Calculated properties

| Crystal | Symmetry | Theory | Remark | θ_D^el [K] |
|---|---|---|---|---|
| In4GaAsSb4 | R3m | DFT (PBEsol) | - | 209.0 |
| SnZnTi2 | P4/mmm | DFT (PBEsol) | - | 325.5 |
| Al2Ga2InP5 | Imm2 | PET-MAD-S 1.6 (machine-learned potential) | - | 417.4 |
| Na2YScS4 | P2/m | optPBE-vdW | - | 402.3 |
| GaInY | P3m1 | hybrid DFT (HSE06) | doubtful: it relaxed to a cell whose proportions differ from the given one's by over 8% | 258.1 |
| BiZr2Ti2Sb | Cmcm | PET-OMat-S (machine-learned potential) | - | 218.6 |
| CuKS | Pnma | DFT (PBEsol) | - | 155.6 |
| In2AlN3 | Imm2 | PET-OMAD-S (machine-learned potential) | - | 460.4 |